Pt3Pd2Y (P6/mmm, No. 191) | DFT (r2SCAN) | field gradient Vzz (Pt) -16.5 ×10²¹ V/m² | field gradient's asymmetry (Pt) 0.94
Fe2CoSi (Pmmm) | DFT (r2SCAN) | universal anisotropy index 3.9
Fr2VCl5 (P4/mmm) | r2SCAN with spin–orbit coupling | magnetic anisotropy constant -0.044 MJ/m³ | magnetic anisotropy energy -0.075 meV per magnetic atom
C16H6O10Ti2 (I4122, No. 98), at 300 K | r2SCAN+rVV10 | frequency below which heat is carried (90%) 333 cm-1
Nb3AgO8 (Ibam, No. 72), substitutional Co on the Nb site, site 8j at 0.24 0.23 0, in equilibrium with the phases into which the crystal would decompose | r2SCAN with HSE06 band edges (remark: further charges may be stable) | formation energy with Fermi level at valence band top (charge 0) 2.76 eV | formation energy with Fermi level at valence band top (charge -1) 3.58 eV | formation energy with Fermi level at valence band top (charge -2) 4.72 eV | formation energy with Fermi level at valence band top (charge -3) 6.67 eV
RuCaO4 (I41/amd, No. 141) | r2SCAN with spin–orbit coupling | magnetic anisotropy constant 0.43 MJ/m³ | magnetic anisotropy energy 0.24 meV per magnetic atom
TiCoIr2 (P4/mmm), 193Ir Mössbauer spectrum | DFT (r2SCAN) | quadrupole splitting (Ir) 2.39 mm/s | field gradient Vzz (Ir) 14.8 ×10²¹ V/m² | field gradient's asymmetry (Ir) 0.57
Pt2Pd5Fe (Pbam, No. 55) | DFT (r2SCAN) | field gradient Vzz (Pt) 1.84 ×10²¹ V/m² | field gradient's asymmetry (Pt) 0.84
BaPdS2 (Cmcm), interstitial S | DD-RSH-CAM | transition level above valence band (+2/0) 0.59 eV | transition level below conduction band (+2/0) 1.36 eV
NbFeO3F (P21/m, No. 11) | r2SCAN+U | rms displacement at 298 K (Fe, a) 0.097 Å | rms displacement at 298 K (Fe, b) 0.104 Å | rms displacement at 298 K (Fe, c) 0.068 Å | rms displacement at 298 K (Nb, a) 0.067 Å | rms displacement at 298 K (Nb, b) 0.056 Å | rms displacement at 298 K (Nb, c) 0.064 Å
AuCu5Sc6 (Cmmm, No. 65), 197Au Mössbauer parameters | DFT (r2SCAN) | quadrupole splitting (Au) -0.14 mm/s | field gradient Vzz (Au) -1.32 ×10²¹ V/m² | field gradient's asymmetry (Au) 0.41
orthorhombic germanium disulphide (Fdd2, No. 43) | r2SCAN+rVV10 | rms displacement along one axis at 0 K (Ge) 0.044 Å | rms displacement along one axis at 0 K (S) 0.061 Å
Zr2CoIr (Amm2) | DFT (r2SCAN) | field gradient Vzz (Ir) -23.7 ×10²¹ V/m² | field gradient's asymmetry (Ir) 0.45
Na3Au2Sn4 (C2/m), 197Au Mössbauer spectrum | DFT (r2SCAN) | quadrupole splitting (Au) 4.14 mm/s | field gradient Vzz (Au) 39.0 ×10²¹ V/m² | field gradient's asymmetry (Au) 0.08
Pm-3m CsPbBr3(100) on R-3m Ba2NF(10-14) | r2SCAN+rVV10 with HSE06 band edges (remark: this method missed its lab check) | conduction offset (film less substrate) -1.76 eV
sodium rhenate(VII) (I41/a, No. 88), at 300 K | DFT (r2SCAN) | median lifetime (heat carriers) 2.8 ps
Fe3Ni8 (C2/m) | r2SCAN with spin–orbit coupling | magnetic anisotropy constant 0.35 MJ/m³ | magnetic anisotropy energy 0.024 meV per magnetic atom | magnetic anisotropy field 0.62 T | magnetic hardness parameter 0.47 | bound on the energy product 388 kJ/m³
BiHgMgLi (F-43m, No. 216) | DFT (r2SCAN) | states at Fermi level with spin-orbit coupling 0.019 per eV per atom
MgPdPt2O6 (Cmmm) | DFT (r2SCAN) | electron polaron mass 2.7 m_e | hole polaron mass 1.9 m_e
InZr2C MAX phase (P63/mmc, No. 194), hole-type charge carriers | r2SCAN with spin–orbit coupling (remark: The undoped crystal's own electrons and holes change the coefficient by 10 μV/K or more up to 10²¹ per cm³ at 300 K, up to 10²¹ at 600 K and up to 10²¹ at 900 K, and the second set's often at heavier doping and lower temperature too. Those values hang on the overlap, and on giving electrons and holes the same relaxation time. r2SCAN can close a real gap. HSE06 gives these bands no gap) | highest power factor over relaxation time (300 K) 0.65 ×10¹⁰ W/(m K² s)
AuBi3O7 (C2221, No. 20) | DFT (r2SCAN) | field gradient Vzz (Au) 9.73 ×10²¹ V/m² | field gradient's asymmetry (Au) 0.17 | quadrupole coupling size (Au) 129 MHz | highest NQR line (Au) 64.6 MHz
BiPd2BaAs (P21/m, No. 11) | DFT (r2SCAN) | elastic constant (C44) 22.6 GPa | elastic constant (C25) -4.2 GPa
Pt2RhMg (P4/mmm, No. 123) | DFT (r2SCAN) | field gradient Vzz (Pt) -11.0 ×10²¹ V/m² | field gradient's asymmetry (Pt) 0.09
3R-CaSi2 (R-3m) | HSE06 with spin–orbit coupling | undoped carriers of each sign (300 K) 4.8e+20 per cm³ | undoped carriers of each sign (600 K) 5.1e+20 per cm³ | undoped carriers of each sign (900 K) 5.6e+20 per cm³
Ir2CoV (P4/mmm, No. 123), 193Ir Mössbauer parameters | DFT (r2SCAN) | quadrupole splitting (Ir) 1.83 mm/s | field gradient Vzz (Ir) 11.8 ×10²¹ V/m² | field gradient's asymmetry (Ir) 0.18
LaHBr2 (P63/mmc, No. 194), electron transport | HSE06 with spin–orbit coupling | Seebeck coefficient at 600 K (doping 1e+18 per cm³) -643 μV/K | Seebeck coefficient at 600 K (doping 1e+19 per cm³) -446 μV/K | Seebeck coefficient at 600 K (doping 1e+20 per cm³) -263 μV/K | Seebeck coefficient at 600 K (doping 1e+21 per cm³) -149 μV/K
film of TmIn3 (100) on NbP (001) | r2SCAN+rVV10 (remark: the work of separation and contact potential missed their lab checks) | work of separation 2.44 J/m² | contact potential -0.87 eV
CuSrBaO3 (Imm2, No. 44) | r2SCAN shifted to the HSE06 gap | Abbe number 7.2
BiCaS2F (P4/nmm, No. 129) | r2SCAN+rVV10 shifted to the HSE06 gap | direct absorption at 589 nm 28 per μm
HfO2 (Pca21), Cr on Hf's site, in the growth that favours it most | r2SCAN with HSE06 band edges | formation energy with Fermi level in mid gap 0.39 eV
Ag2VO6As (P-1, No. 2), native O interstitial, in the growth that favours it most | r2SCAN with HSE06 band edges | formation energy with Fermi level at valence band top (charge 0) 2.38 eV
OsKP (P4/nmm, No. 129), 189Os Mössbauer parameters | r2SCAN+rVV10 | quadrupole coupling (Os) 17.69 mm/s | field gradient Vzz (Os) 24.8 ×10²¹ V/m² | field gradient's asymmetry (Os) 0.00